Compound	System	Functional	Remark	Result
rutile TiO2 with 1 Pb_Ti and 2 H_i per 8-f.u. cell	energetically preferred among the configurations studied, no residual stress, space group No. 8 (Cm), a ≤ b (ideal rutile host axes), monodomain at 0 K with strain held fixed	LDA	the same calculation in r2SCAN+rVV10 missed its lab check; undoped rutile TiO2 comes out much too soft	smallest principal static dielectric constant ε_s,min 25.8; intermediate principal static relative permittivity 46.6; static relative permittivity ε_r (maximum principal value) 67.9
(101) surface of α-cristobalite SiO2 with 4.9 Q³ silanols/nm²	band of the Hf-N stretch of NH bonded to Hf and N (mixed with the skeletal bend at NH bonded to Hf and N; one mode per cell) at the reacting site after the step O-HfCl3* + N2H4 → O-HfCl2(NHNH2)* + HCl (earlier: HfCl4 binds at O-H and loses Cl as HCl), computational cell 1.6 nm² in area	r2SCAN+rVV10	not checked against measurements; the product may have lower forms	absolute IR intensity A per cell (E-field perpendicular to the surface) 11 km/mol
subsurface O interstitial in Rh(111)	O coverage 10.6 atoms/nm² (6 per cell), most weakly bound atom at its most stable subsurface site within 2.15 Å of the surface, the rest staying adsorbed	rev-vdW-DF2	this method missed its lab check on pure metals	energy with respect to surface-adsorbed O 1.69 eV
free-standing (110) slab of tetragonal (P42/nmc) HfO2 with 6 cation layers	indexed using lattice parameters 3.6, 3.6 and 5.2 Å, applied biaxial strain of -1.5%, nothing adsorbed	r2SCAN on r2SCAN+rVV10 geometries	not checked against measurements; it may have no barrier to the lower form; only metastable	E_surf (mean of both faces, relative to the equally strained crystal) 1.88 J/m2; energy above the unstrained bulk P21/c phase 673.5 meV per cation; absolute difference in E_vac between the top and bottom surfaces 0.01 eV